Calculated properties

| formula | symmetry | system | experimental value | method | remark | result |
|---|---|---|---|---|---|---|
| Hf2CrN3 | C2/m, no. 12 | C2/m order | - | DFT (PBE) | - | D(E) averaged from about 0.4 eV below to about 0.4 eV above EF 0.354 states/eV per atom; spin polarisation of the electronic states near the Fermi level -34.81 %; maximum site-projected spin moment 1.439 Bohr magnetons |
| Lu2Bi2AsCl | P3m1, no. 156 | - | - | PBE+D3(BJ) | - | D(E) averaged from about 0.4 eV below to about 0.4 eV above EF 0.662 states/eV per atom |
| manganese diselenide (MnSe2) | Pnma, no. 62 | - | MnSe2 (cubic, Pa-3): ordered moment = 5 μB (for Mn, 4.2 K) | DFT (PBE) | - | D(E) averaged from about 0.4 eV below to about 0.4 eV above EF 0.449 states/eV per atom; maximum site-projected spin moment 2.859 Bohr magnetons |
| Ti6AlSiC4 | P-6m2, no. 187 | +3% biaxial strain in the (0001) plane, other dimensions held | - | DFT (PBEsol) | doubtful: the average over energy may be far from the value at the Fermi level itself, and can even change the other way | D(E) averaged from about 0.4 eV below to about 0.4 eV above EF 0.325 states/eV per atom |
| Ta4W4SiCN4 | C222, no. 21 | - | - | DFT (PBE) | - | D(E) averaged from about 0.4 eV below to about 0.4 eV above EF 0.445 states/eV per atom |
| LiZn2O3 | C2/c, no. 15 | on the lattice of LiMn2O3 | - | r2SCAN meta-GGA | doubtful | D(E) averaged from about 0.4 eV below to about 0.4 eV above EF 0.474 states/eV per atom |
| Mo6PbS8 Chevrel phase | - | +1.5% biaxial strain in the (0001) plane | - | GFN1-xTB (tight binding) | - | D(E) averaged from about 0.4 eV below to about 0.4 eV above EF 0.633 states/eV per atom; strain-induced change in total energy 4.132 meV atom⁻¹; mean in-plane stress (negative in compression) 2.048 GPa |
| WReO6 | Pmma, no. 51 | - | - | DFT (PBEsol) | - | D(E) averaged from about 0.4 eV below to about 0.4 eV above EF 0.133 states/eV per atom |